- monoclinic ZrO₂ in P2₁/c, Hg_{Zr}, charge -1, spin 1/2, about C1 symmetry, nucleus: O with 2 Zr at 2.08 to 2.11 Å and 1 Hg at 2.20 Å, with the most spin: r2SCAN on HSE06 geometries (remark: this charge is never the stable one; in a test radical the isotropic part was over 25% off the all-electron value) isotropic ¹⁷O hyperfine constant A_iso -63.0 MHz, A_dip(¹⁷O) (A∥ = A_iso + 2A_dip) -51.6 MHz
- subsurface interstitial P under the Ir(100) surface, 1.7 P atoms/nm², most stable site up to 2.15 Å deep: r2SCAN+rVV10 on rescaled rev-vdW-DF2 geometries (remark: the same calculation in rev-vdW-DF2 missed its lab check on pure metals; the real surface reconstructs, unlike this one; a host atom moved far off its site) E_abs(P) vs. PH₃(g) − 3/2 H₂(g) (exothermic if < 0) -0.11 eV
- the reaction Hf(CH3)2(Cp)* → Hf(CH3)(Cp)* + CH3* on Hf/N-terminated HfN(100): optB88-vdW//rev-vdW-DF2 (remark: this method puts whole depositions too far uphill) Δ_rE for separately adsorbed species 0.16 eV
- clean a-Al₂O₃ surface, etch step (*Br)(*O)(*OH)2AlBr2 → the surface without it + AlBr3(g) (AlBr3 leaving; once the site has reacted with 3 HBr), at the Al that starts bonded to O at 1.86, O at 1.92, O at 1.96, Br at 2.42, Br at 2.60 and Br at 2.65 Å, whose 1.92 Å bond breaks, whose 1.86 Å bond breaks, whose 1.96 Å bond breaks, 1.11 nm² cell: HSE06-D3(BJ)//r2SCAN+rVV10 (remark: one patch of a glass that a learned potential made) calculated pre-reaction bandgap of the thin slab with surface states 4.05 eV, energy of the highest occupied state of the initial slab, referenced to vacuum -7.74 eV, slab conduction band minimum (CBM) including surface states, relative to vacuum, before reaction -3.70 eV, calculated thin-slab band gap including surface states after the reaction step and removal of any gaseous product 5.29 eV, E_HOMO − E_vac of the slab (after the step, any gaseous product desorbed) -7.61 eV, E_LUMO of the reacted slab (E_vac = 0, any gas product removed) -2.32 eV
- Li/Ta co-doped rocksalt AlN with 4.17% Li and 4.17% Ta on the cation sites, unstressed, disorder represented by a single Al₄₄Li₂Ta₂N₄₈ quasirandom cell: r2SCAN+rVV10 crystal volume per cation-sublattice site 16.79 Å^3
- Si-I, Clᵢ–Sn_{Si} center, spin state with total moment 0 μB for defect charge +1 and 1 μB for defect charge 0: DD-r2SCAN (remark: the pair isn't bound at some charges) generalized coordinate change ΔQ, charge states +1/0 1.49 amu^½ Å, max. atomic displacement, +1/0 0.20 Å
- cubic WN in Pm-3m, bound S–vacancy pair, with the vacancy on the N site,, S adjacent to 4 W and 8 N, including the cost of creating the vacancy, H₂S as S source with H₂ as by-product, elemental reservoir for the removed N: DFT-r2SCAN (remark: not checked against measurements) solution energy without ZPE correction 2.77 eV, heat of solution with zero-point correction 2.71 eV
- gas-phase oxidative addition Ru(Me-amd)2(CO) + N2H4 → Ru(Me-amd)2(NH2)2(CO), Me-amd: N,N'-dimethylacetamidinate: PBE0-D3(BJ)//ωB97X-D3(BJ) (remark: the same calculation in ωB97M-V missed its lab check on transition metals' reaction enthalpies; a species has a lower, rearranged form) enthalpy of reaction at 298 K 5.8 kJ/mol
- amorphous In-Ga oxide (In:Ga = 1:2), Ga atom (bonded to 4 O; 3.85 Å from the defect) at an O vacancy (charge +2; the missing O was bonded to 3 In and 1 Ga; nearest metals Ga at 2.3 Å, In at 2.3 Å, In at 2.4 Å, In at 2.7 Å and Ga at 2.9 Å): LAK on r2SCAN geometries (remark: such values missed their lab check; a learned potential made the glass) nuclear quadrupole coupling constant C_Q of ⁷¹Ga -26.5 MHz
- cubic RuAl in Pm-3m, Pt randomly substituted for Ru, c = 2.8/100 per lattice site, or 6% relative to Ru sites only: DFT-PBEsol typical d_NN(Pt–Pt) 4.67 Å, typical nearest-neighbor distance from Pt to Ru 2.95 Å, typical nearest-neighbor distance from Pt to Al 2.61 Å, typical d_NN(Ru–Ru) 2.97 Å, typical nearest-neighbor distance from Ru to Al 2.56 Å, typical d_NN(Al–Al) 2.94 Å
- amorphous indium gallium oxide with an atomic In:Ga ratio of 2:1, O atom (bonded to 2 In and 1 Ga; 3.23 Å from the defect) at interstitial H (charge +1; as a hydroxyl; nearest metals In at 2.3 Å, In at 2.5 Å, In at 2.8 Å, In at 2.8 Å and In at 2.8 Å): DFT-r2SCAN (remark: not checked against measurements; a learned potential made the glass; without the cell's charged background, about 0.2 eV higher per unit of positive charge; with the core hole its sign may differ) initial-state O 1s core-level binding energy shift relative to the O average in the defect-free film -0.46 eV, change in the atom's initial-state O 1s binding energy on introducing the defect -0.05 eV
- hexagonal Ti₂AlC in P6₃/mmc, Rh_{Al}: optB86b-vdW on r2SCAN geometries (remark: not checked against measurements) Rh impurity formation energy, referenced to bulk Rh and bulk Al 0.65 eV
- 4H-SiC(0001), with one OH on each top Si atom, ordered monolayer of the silanetriol C11H24O3Si (O-H* + R-Si(OH)3 → O-Si(OH)2R* + H2O, R = undec-10-enyl): r2SCAN+rVV10 on rev-vdW-DF2 geometries (remark: not checked against measurements; on the hexagonally stacked one of this polytype's two terraces; the silanes aren't cross-linked; a small difference, which magnifies errors) grafting energy per additional molecule between grafting densities of 3.49 and 4.07 nm⁻² (negative = favourable) -1.6 eV, grafting energy per additional molecule between grafting densities of 4.07 and 4.88 nm⁻² (negative = favourable) 1.9 eV
- cubic GaAl₃P₄ in P-43m, Rh_{Ga}, ordered phase of the alloy: r2SCAN with HSE06 band edges (remark: such peaks were too low in GaN) E_em (radiative h⁺ capture, initial charge -1) 1.10 eV
- zinc-blende GaAs in F-43m, interstitial W, charge +3, spin 3/2, about Td symmetry: r2SCAN on HSE06 geometries net spin magnetization summed over all As sites 0.74 electrons, net spin magnetization summed over all Ga sites 0.24 electrons, net spin magnetization summed over all W sites 2.02 electrons
- luzonite Ga₃AlAs₄ in P-43m, Au_{Ga}, ordered phase of the alloy: DFT-HSE06 emission FWHM at room temperature for electron capture in charge state -1 0.23 eV